GW (G₀W₀@PBE) gives Sc2GaN3 [P-3m1] a theoretical min. direct gap of 3.021 eV. HSE06 predicts that HgCdSSe [Pmm2] (on the lattice of HgZnSSe) has a theoretical min. direct gap of 1.095 eV.